First-principles data

Crystal, System, Functional, Remark, "log10(r_net / s⁻¹) per site at 150 °C, competing reactions neglected", "log10(r_net / s⁻¹) per site at 250 °C, competing reactions neglected", "log10(r_net / s⁻¹) per site at 350 °C, competing reactions neglected"
amorphous SiO₂ with 4.1 OH per 100 Å² of surface, "reaction [C2H3O2]* + Ru(EtCp)(NC4H4) → EtCp* + [C2H3O2]Ru(NC4H4) (Ru(EtCp)(NC4H4) = (ethylcyclopentadienyl)(pyrrolyl)ruthenium) at a full inhibitor layer of acetic acid (bound by AcOH + OH* → C2H3O2* + H2O; 3.4 per nm²), less one molecule per cell,, 10 Pa gas pressure, 1.45 nm² cell", transition-state theory on optB88-vdW//r2SCAN+rVV10, "not checked against measurements; from a constrained structure, not a true saddle; one patch of a glass that a learned potential made; the slab has a lower form; with estimated vibrations", -27.7, -22.3, -18.9
clean Ru(0001), "reaction Hf(NMe2)4 → Hf(NMe2)3* + NMe2* (Hf(NMe2)4 = tetrakis(dimethylamido)hafnium) at a full inhibitor layer of 1,2,4-triazole (bound by triazole → C2H3N3*; 3.8 per nm²), less one molecule per cell,, 10 Pa gas pressure, 1.57 nm² cell", transition-state theory on optB88-vdW//r2SCAN+rVV10, "not checked against measurements; from a constrained structure, not a true saddle; the inhibitors move aside, over an unknown barrier; the product can fall back, so it assumes a further step that takes 1 s; the rate leaves out the wait in a deeper state, so may be far too fast; the top may be a constrained point on the way into the layer; with estimated vibrations", 0.4, -3.5, -6.1
clean W(110), "reaction Hf(OtBu)4 → Hf(OtBu)3* + OtBu* (Hf(OtBu)4 = tetrakis(tert-butoxo)hafnium) at a full inhibitor layer of acetylacetone (enol) (bound by Hacac → C5H7O2* + ½ H2; 2.7 per nm²), 10 Pa gas pressure, 1.48 nm² cell", transition-state theory on rev-vdW-DF2//r2SCAN+rVV10, "not checked against measurements; from a constrained structure, not a true saddle; the final products' energy is unknown; the inhibitors move aside, over an unknown barrier; with estimated vibrations", -57.0, -47.5, -41.0
a-Si₃N₄ slab terminated by NH₂ (4.3 nm⁻²) and NH (4.3 nm⁻²), "reaction N-H* + Hf(NMe2)4 → N-Hf(NMe2)3* + HNMe2 (Hf(NMe2)4 = tetrakis(dimethylamido)hafnium) at a full inhibitor layer of HCOOH (bound by HCOOH + NH2* → CHO2* + NH3; 4.3 per nm²), less one molecule per cell,, 10 Pa gas pressure, 1.16 nm² cell", transition-state theory on HSE06-D3(BJ)//r2SCAN+rVV10, not checked against measurements; an unconfirmed saddle; its edge-sharing tetrahedra may be unusually reactive; one patch of a glass that a learned potential made; other bonds change too; the separated products may be too high; the slab has a lower form; with estimated vibrations, -1.9, -2.6, -3.1